Ge, substitutional cobalt (Co_Ge), ground-state structure at each charge state q by HSE (remark: it may have changed its form) → thermodynamic transition level (0/-1) relative to the valence band maximum, uniaxial stress along [110] giving -1% strain, energetically preferred orientation 0.015 eV